Calculated properties

Task: estimate the r2SCAN+rVV10 result for Pd2Al (space group #62).
Answer: atomic volume 14.2 Å3/atom

Q: What does HSE12s give for Ba6CaMg (100) (space group #139) (9.5 Å thick layer)?
A: The calculated electronic band gap is 0.00 eV.

Task: estimate the HISS result for Cu substituting for Si in Co2Si (space group Pnma) (1 in 8).
Answer: density of states N(E) averaged over approximately EF ± 0.4 eV 0.157 states/eV per atom, spin polarization near the Fermi level 23.15 %, total spin moment ms of the cell 23.53 μ_B and maximum site-projected spin moment 1.752 μ_B

Task: estimate the HSE result for Cd5HgS4Te2 (space group #1).
Answer: a 4.324 Å, unit-cell edge length b 7.504 Å and c-axis lattice parameter 11.43 Å

Q: What does r²SCAN give for Ni incorporated on the Pd sublattice (Ni(Pd)) in Pd2B (space group #58) (Ni doping level: 25%)?
A: The density of states N(E) averaged over approximately EF ± 0.4 eV is 0.283 states/eV per atom.

Q: What does r2SCAN+SOC give for the (010) surface of Hf2Mo3Si4 (space group P21/c) (10.0 Å film)?
A: The calculated electronic band gap is 0.00 eV.

Q: What does optPBE-vdW give for the (110) surface of PtNi5 (space group P4/mmm) (5.5 Å film)?
A: The density of states N(E) averaged over approximately EF ± 0.2 eV is 1.761 states/eV per atom, the spin polarization near the Fermi level is -60.38 % and the maximum site-projected spin moment is 0.720 μ_B.

Q: What does GGA-PBEsol give for neutral Ti on the Al site (Ti(Al)) in CuAlTiS4 (space group #74) (28 atoms/cell)?
A: The density of states N(E) averaged over approximately EF ± 0.4 eV is 0.317 states/eV per atom.

Task: estimate the HISS result for a (110) film of Au8Sb (about 13 Å thick).
Answer: density of states N(E) averaged over approximately EF ± 0.2 eV 0.286 states/eV per atom

Q: What does r²SCAN give for the (100) surface of Pd13Si2 (space group P-1) (9.7 Å film)?
A: The workfunction is 4.62 eV.

Task: estimate the HSE result for a neutral missing Pd atom (V(Pd)) (site 4 of 4) in Y2TaPd9 (space group #123) (24 atoms/cell).
Answer: density of states N(E) averaged over approximately EF ± 0.4 eV 0.148 states/eV per atom

Q: What does r2SCAN+D3(BJ)-ATM give for a nanosheet of V2CdBr6 (space group #12) (1 layer thick) (remark: not the ground state)?
A: The formation energy is -1.33 eV per atom.

Task: estimate the MS0 result for La2Se3 (0001) (space group #167) (9.8 Å thick layer).
Answer: valence band maximum below the vacuum level 7.02 eV

Task: estimate the r2SCAN+rVV10 result for ordered W0.5Mo0.5SSe (space group #187).
Answer: a 3.235 Å and c-axis lattice parameter 25.60 Å

Q: What does HSEsol give for the (010) surface of Be2CdSe3 (space group Fdd2) (5.8 Å film)?
A: The CBM depth below vacuum is 3.15 eV.

Q: What does r²SCAN give for Co3Pt4Cu (110) (space group #123) (3.8 Å thick layer)?
A: The calculated electronic band gap is 0.00 eV.

Q: What does HSE give for Cu3AgZn2Si2S8 (space group P1)?
A: The mean interatomic distance between silver and its 4 nearest neighbouring atoms is 2.508 Å.

Q: What does HISS give for Ta incorporated on the Ag sublattice (Ta(Ag)) in AgNCO (space group #11) (substituted fraction x = 1/8)?
A: The calculated highest occupied to lowest unoccupied eigenvalue gap is 1.483 eV, the total spin moment ms of the cell is 2 μ_B and the maximum site-projected spin moment is 0.797 μ_B.

Q: What does HSE give for a (110) slab of WRu3Al2 (around 8 Å thick, {110} surface in the parent cubic setting, substitutional Ni on the outermost Al sites)?
A: The density of states N(E) averaged over approximately EF ± 0.2 eV is 0.524 states/eV per atom.

Task: estimate the PET-OMat-S (machine-learned potential) result for Cu4Al7NiO16 (space group #20) (middle pair) (remark: doubtful: the cells may differ in a second way, such as a distortion that only some of them made, so their differences needn't come from the stated change).
Answer: pair interaction energy (negative = attractive) 0.103 eV

Task: estimate the r²SCAN result for Sc4RhCu2Ga (10-10) (space group #166) (6.6 Å thick layer).
Answer: surface energy 1.60 J/m^2

Task: estimate the HSE result for InGaAlP3 (010) (space group #9) (11.9 Å thick layer).
Answer: valence band maximum below the vacuum level 5.80 eV

Task: estimate the GGA-PBEsol result for Li substituting for Mg in Mg3Ir2CuIn3 (space group P-62m) (1 in 9).
Answer: substitution energy 0.26 eV

Q: What does LDA give for Sb incorporated on the Se sublattice (Sb(Se)) in ordered Mg0.75Cd0.25Se (space group #215) (substituted fraction x = 1/16)?
A: The total spin moment ms of the cell is 1 μ_B and the maximum site-projected spin moment is 0.598 μ_B.